{"formula": "K3MnN3", "sg": "C2/m", "xc": "r2SCAN", "calculated energy gap [eV]": 1.17}